TaPd9Sb2 (P4/mmm), neutral Ta-on-Sb antisite, 24-atom cell by PBEsol => density of states within about 0.4 eV of the Fermi energy 0.574 states/eV per atom
ZrRhAu intermetallic (I4mm), Rh-site Cu (Cu_Rh), 1 in 9 by r2SCAN => density of states within about 0.4 eV of the Fermi energy 0.476 states/eV per atom
Zr3S3Se2Te (P3m1), Ta substituting for Zr (next to 6 S), 1 in 12 by r²SCAN+D3(BJ) => density of states within about 0.4 eV of the Fermi energy 0.300 states/eV per atom
TaWMo2N4 (tantalum tungsten molybdenum nitride) (C2), neutral N vacancy (V_N) (next to 3 Mo, 2 Ta and 1 W), 24-atom cell by MS1 => density of states within about 0.4 eV of the Fermi energy 0.398 states/eV per atom
AlB2-type MgB2 (P6/mmm), Zr substituting for Mg, 6.25% Zr by HSE06 => density of states within about 0.4 eV of the Fermi energy 0.173 states/eV per atom
Y2Pt4ZnGa3 intermetallic (C222) by r2SCAN => density of states within about 0.4 eV of the Fermi energy 0.450 states/eV per atom
BaSrAu2Sn intermetallic (C2) by r2SCAN => density of states within about 0.4 eV of the Fermi energy 0.329 states/eV per atom, mixing energy relative to Ba2Au2Sn and Sr2Au2Sn in the Immm structure 10.54 meV/atom
Ba6GaSb2 (barium gallium antimonide) (P31m), neutral interstitial O (O_i), 27-atom cell by AM05 => density of states within about 0.4 eV of the Fermi energy 0.762 states/eV per atom
VMoPt4Si6 (vanadium molybdenum platinum silicide) (Pm) by r2SCAN => density of states within about 0.4 eV of the Fermi energy 0.214 states/eV per atom
NaCl-type InP, In-site Pd (Pd_In), 1 in 16 by N12 => density of states within about 0.4 eV of the Fermi energy 0.419 states/eV per atom
Ti2ZnSn intermetallic (P4/mmm), neutral Ti vacancy (V_Ti), 32-atom cell by optPBE-vdW => density of states within about 0.4 eV of the Fermi energy 0.853 states/eV per atom
Zr3Pt2AuAl3 intermetallic (P31m), neutral Au-on-Al antisite defect (Au_Al), 54-atom cell by MGGAC => density of states within about 0.4 eV of the Fermi energy 0.513 states/eV per atom
Sc2MnPd9 intermetallic (P4/mmm), neutral Mn-on-Pd antisite defect (Mn_Pd) (site 1 of 4), 24-atom cell by PBEsol => density of states within about 0.4 eV of the Fermi energy 0.629 states/eV per atom, DOS spin polarization near E_F 10.71 %, total spin magnetic moment of the cell 12.82 μB, largest single-site spin moment (m_max) 3.906 μB
Ca3Tl4Al2 (C2/m) by r²SCAN+rVV10 => density of states within about 0.4 eV of the Fermi energy 0.364 states/eV per atom
TaMo3Se6Te2 (Cm) by r2SCAN => density of states within about 0.4 eV of the Fermi energy 0.362 states/eV per atom
Y2AuCu4Ga3 (P-4m2) by r2SCAN => density of states within about 0.4 eV of the Fermi energy 0.493 states/eV per atom
Ca3TaNb3N8 (R-3m), neutral Ca vacancy, 30-atom cell by r2SCAN => density of states within about 0.4 eV of the Fermi energy 0.224 states/eV per atom
TaPt3Se8 (tantalum platinum selenide) (P-3m1) by MS1 => density of states within about 0.4 eV of the Fermi energy 0.209 states/eV per atom
Ba2CuO3 (barium copper oxide) (Immm), Cu-site Pt (Pt_Cu), 1 in 5 by TASK => density of states within about 0.4 eV of the Fermi energy 0.130 states/eV per atom
Mo15Si2Sb10 (C2/m), far pair by optB88-vdW => density of states within about 0.4 eV of the Fermi energy 0.591 states/eV per atom
Hf2CN (I41/amd), N-site P (P_N), 1 in 8 by HSE06 => density of states within about 0.4 eV of the Fermi energy 0.187 states/eV per atom
TaIr3Al2 (P4/mmm), neutral Ir vacancy (13-fold site), 24-atom cell by PBEsol => density of states within about 0.4 eV of the Fermi energy 0.347 states/eV per atom
BaAg2Al2 intermetallic (I4/mmm), neutral Ba vacancy (V_Ba), 25-atom cell by PBEsol => density of states within about 0.4 eV of the Fermi energy 0.560 states/eV per atom
CaInGe (calcium indium germanide) (P63/mmc), neutral Ca-on-In antisite defect (Ca_In), 36-atom cell by PBEsol => density of states within about 0.4 eV of the Fermi energy 0.198 states/eV per atom
Mg4IrZn (I4/m), Ag substituting for Ir, 1 in 10 by mBEEF => density of states within about 0.4 eV of the Fermi energy 0.408 states/eV per atom
ZrCoSi (zirconium cobalt silicide) (Pnma), Zr-site Ta (Ta_Zr), 1 in 8 by r²SCAN+rVV10 => density of states within about 0.4 eV of the Fermi energy 0.635 states/eV per atom
AuInCr4S8 (gold indium chromium sulfide) (F-43m) by PBEsol (remark: doubtful: the moment doesn't fit the electron count, so bands are partly filled on this k-mesh) => density of states within about 0.4 eV of the Fermi energy 0.275 states/eV per atom, DOS spin polarization near E_F 81.12 %, largest single-site spin moment (m_max) 2.750 μB
La2NiGa10 intermetallic (I4/mmm) by mTASK => density of states within about 0.4 eV of the Fermi energy 0.182 states/eV per atom
AgPd2AuO4 (silver palladium gold oxide) (P2/m), neutral Ag-on-Pd antisite defect (Ag_Pd) (6-fold site), 24-atom cell by PBEsol => density of states within about 0.4 eV of the Fermi energy 0.395 states/eV per atom
MoAs (molybdenum arsenide) (P3m1) by optPBE-vdW => density of states within about 0.4 eV of the Fermi energy 0.489 states/eV per atom
Sc8C3NS3 (R-3m), Sc-site In (In_Sc) (6-fold site), 1 in 16 by r²SCAN+SOC => density of states within about 0.4 eV of the Fermi energy 0.300 states/eV per atom
In4Ga2N3As3 (P3m1), In-site Cd (Cd_In) (site 4 of 4), 1 in 16 by r2SCAN => density of states within about 0.4 eV of the Fermi energy 0.127 states/eV per atom